At the PBEsol level, an α-In2Se3-type monolayer of AlInSeTe2 (Te-Al-Se-In-Te from the bottom) (the polar form is the one with its fourfold metal below, uniform polarization reversal at fixed lattice) (remark: not checked against measurements; the gap closes away from the polar form, so it's sensitive to the k-mesh) shows a switching barrier (from the polar form) of 222.06 meV per 5-atom cell and a switching barrier (back from the reversed form) of 106.94 meV per 5-atom cell.